Calculated properties

LAK on r2SCAN geometries predicts that a metal with a share of the trapped electrons at interstitial H (charge -1; with two electrons trapped on metals) in amorphous In-Ga-Zn oxide (In:Ga:Zn = 3:1:1) (remark: such values missed their lab check, which had only other elements; a learned potential made the glass; most sites may ionize in a larger cell; some sites aren't minima in HSE06; most sites include a lasting rearrangement of the glass; most sites are probably less stable than at charge +1) has a site-averaged magnitude of C_Q for ¹¹⁵In (38 sites with In in that position) of 281 MHz, a ¹¹⁵In C_Q magnitude (min. of 38 In sites) of 121 MHz, a max. absolute ¹¹⁵In QCC (C_Q, 38 In sites) of 463 MHz, a 1σ width of the distribution of indium-115 quadrupolar coupling (C_Q) magnitudes over 38 In sites of 98 MHz, a ¹¹⁵In C_Q magnitude (mean of the 13 sites with 3 O neighbors) of 324 MHz and a ¹¹⁵In C_Q magnitude (mean of the 16 sites with 4 O neighbors) of 296 MHz.
HSE06 on r2SCAN geometries gives a metal with a share of the trapped electrons at an O vacancy (charge 0) in a-InGaZnO4 (low density, 4.75 g/cc) (remark: such values missed their lab check, which had only other elements; a learned potential made the glass; some sites aren't minima in HSE06; some sites include a lasting rearrangement of the glass) a site-averaged magnitude of C_Q for ¹¹⁵In (34 sites with In in that position) of 273 MHz, a ¹¹⁵In C_Q magnitude (min. of 34 In sites) of 123 MHz, a max. absolute ¹¹⁵In QCC (C_Q, 34 In sites) of 471 MHz, a 1σ width of the distribution of indium-115 quadrupolar coupling (C_Q) magnitudes over 34 In sites of 92 MHz, a ¹¹⁵In C_Q magnitude (mean of the 16 sites with 3 O neighbors) of 309 MHz and a ¹¹⁵In C_Q magnitude (mean of the 16 sites with 4 O neighbors) of 238 MHz.
r²SCAN predicts that a metal with a share of the trapped electrons at interstitial H (charge -1; with two electrons trapped on metals) in a-In–Ga–Zn–O with cation ratio In:Ga:Zn = 1:1:4 (remark: such values missed their lab check, which had only other elements; a learned potential made the glass; some sites may ionize in a larger cell; some sites aren't minima in HSE06; some sites include a lasting rearrangement of the glass; most sites are probably less stable than at charge +1) has a site-averaged magnitude of C_Q for ¹¹⁵In (26 sites with In in that position) of 297 MHz, a ¹¹⁵In C_Q magnitude (min. of 26 In sites) of 165 MHz, a max. absolute ¹¹⁵In QCC (C_Q, 26 In sites) of 500 MHz, a 1σ width of the distribution of indium-115 quadrupolar coupling (C_Q) magnitudes over 26 In sites of 96 MHz, a ¹¹⁵In C_Q magnitude (mean of the 12 sites with 3 O neighbors) of 305 MHz and a ¹¹⁵In C_Q magnitude (mean of the 10 sites with 4 O neighbors) of 276 MHz.
LAK on r2SCAN geometries gives the nearest metal to an H on metal at an O vacancy holding two H (charge 0) in amorphous-phase In2O3 (remark: such values missed their lab check, which had only other elements; a learned potential made the glass; some sites aren't minima in HSE06; some sites include a lasting rearrangement of the glass) a site-averaged magnitude of C_Q for ¹¹⁵In (14 sites with In in that position) of 257 MHz, a ¹¹⁵In C_Q magnitude (min. of 14 In sites) of 137 MHz, a max. absolute ¹¹⁵In QCC (C_Q, 14 In sites) of 458 MHz, a 1σ width of the distribution of indium-115 quadrupolar coupling (C_Q) magnitudes over 14 In sites of 83 MHz, a mean abs(C_Q) of ¹¹⁵In over 4 sites coordinated by 4 O and 1 H of 276 MHz and a mean abs(C_Q) of ¹¹⁵In over 6 sites coordinated by 5 O and 1 H of 265 MHz.